- YTe2 (C2/m): r²SCAN volumetric mass density 5.64 g cm⁻³, energy relative to the most stable decomposition products 58 meV/atom, cohesive energy 4.25 eV/atom
- ThNI (P4/nmm): r2SCAN+rVV10 computed E<sub>gap</sub> 3.05 eV
- SrFe<sub>31</sub> (Fm-3m): r²SCAN volumetric mass density 7.71 g cm⁻³, energy relative to the most stable decomposition products 154 meV/atom, cohesive energy 4.42 eV/atom, DOS at the Fermi level 0.74 per eV per atom
- ErTiO3Br (C2/m): r²SCAN hole polaron level depth (ε<sub>pol</sub> − E<sub>VBM</sub>) 1.67 eV, E<sub>ST</sub> (hole) 0.57 eV
- Co2FeAl (Fm-3m), (210) surface: RPBE vacuum work function 4.18 eV
- K<sub>2</sub>Zn<sub>2</sub>O<sub>3</sub> (P2<sub>1</sub>/c), H interstitial (H<sub>i</sub>): r2SCAN, against HSE06's band edges acceptor charge transition level referenced to the VBM 3.14 eV, defect formation energy of the +1 hydrogen interstitial at the valence band edge with respect to gaseous H<sub>2</sub> -1.14 eV
- Ag<sub>2</sub>CdGeS<sub>4</sub>(011) slab (Pc): r2SCAN+rVV10 surface formation energy 0.42 J m-2
- Sr<sub>3</sub>AgZr<sub>4</sub>(AsO<sub>4</sub>)<sub>8</sub>(111) slab (P1): r²SCAN surface formation energy 0.51 J m-2
- Fe5DyB2 (Immm, no. 71): r²SCAN K<sub>0</sub> 171 GPa
- Na<sub>6</sub>ZnZr<sub>3</sub>Si<sub>2</sub>O<sub>8</sub>(PO<sub>4</sub>)<sub>4</sub>(01-1) slab (P1): r2SCAN+rVV10 surface formation energy 0.96 J m-2
- La<sub>2</sub>Pt<sub>3</sub>Si (Pmm2): r²SCAN K<sub>0</sub> 110 GPa
- CdGa4P4S (R3m), (11-20) surface: HSE06, as a correction to r2SCAN+rVV10 ionization energy (HSE06) 5.76 eV, hybrid-functional (HSE06) electron affinity at the most stable facet 3.42 eV
- marcasite FeTe<sub>2</sub> (Pnnm): r²SCAN volumetric mass density 8.13 g cm⁻³, energy relative to the most stable decomposition products 22 meV/atom, cohesive energy 3.13 eV/atom [experiment: density = 8.057 g/cm³ (frohbergite, calculated from X-ray cell), cohesive energy = 3.02 eV per atom (atomization enthalpy at 298 K, from formation enthalpy)]
- FeSc<sub>17</sub>Ir<sub>6</sub>O<sub>36</sub> (P1): HSE06 computed E<sub>gap</sub> 2.36 eV
- Sc5Au4Tl (R-3m): r²SCAN total magnetic moment per atom 0.00 μB/atom
- YGaTeO<sub>6</sub> (P-31c): r²SCAN computed E<sub>gap</sub> 4.17 eV
- Mg<sub>56</sub>Si<sub>7</sub>CN<sub>48</sub> (F222): r²SCAN volumetric mass density 2.97 g cm⁻³, energy relative to the most stable decomposition products 107 meV/atom, cohesive energy 4.19 eV/atom
- HgBiAs (P3m1): r2SCAN+rVV10 elastic shear modulus 14 GPa, modulus of elasticity 36 GPa
- Cu8In4Al4SbTe15 (P1): HSEsol formation energy per atom -0.40 eV/atom
- HfZr5N5 (C2/m), dilute As solute: r²SCAN As solution enthalpy 0.62 eV, heat of solution of arsenic at its solubility limit 3.52 eV, As-induced volume change per dopant atom 17.6 Å^3
- ScCo<sub>4</sub>Zn<sub>8</sub>(100) slab (I4/mmm): r²SCAN ΔE_F* (r2SCAN) -1.883 eV
- Cs10AsPS8Cl4 (Imm2), (120) surface: r²SCAN surface formation energy 0.19 J m-2
- Pd<sub>2</sub>AuHg(211) slab (Fm-3m): r²SCAN surface formation energy 1.16 J m-2
- BaWTeO<sub>5</sub>F<sub>2</sub> (P2<sub>1</sub>/c): r²SCAN volumetric mass density 6.17 g cm⁻³, energy relative to the most stable decomposition products -13 meV/atom, cohesive energy 5.34 eV/atom
- Ba<sub>2</sub>AuScO<sub>4</sub> (P4/mmm): r²SCAN r2SCAN high-frequency relative permittivity 4.51
- PtCu<sub>2</sub>Zn (P4/mmm): r²SCAN average vacancy-set energy 1.12 eV
- HfZrAs (Pnnm): r²SCAN V/N 20.0 Å³ per atom
- Cs<sub>2</sub>Mg<sub>3</sub>SnP<sub>4</sub> (Cm): r²SCAN total magnetic moment per atom 0.00 μB/atom
- RuIr<sub>3</sub>O<sub>8</sub>(211) slab (Immm): r²SCAN vacuum work function 5.32 eV
- Ca<sub>3</sub>Be<sub>2</sub>Si<sub>4</sub> (P-62m): r²SCAN formation energy per atom -0.47 eV/atom
- AgCuCdSiTe<sub>4</sub> (I-4), face: (0 0 1): a search for surface states (r2SCAN+rVV10) computed total extent of surface states into the band gap 0.00 eV, computed intrusion of filled surface bands into the bulk gap 0.00 eV, computed energy depth to which empty surface states extend into the bandgap 0.00 eV
- Na<sub>2</sub>BeSiO<sub>4</sub> (Pca2<sub>1</sub>): r²SCAN formation energy per atom -2.67 eV/atom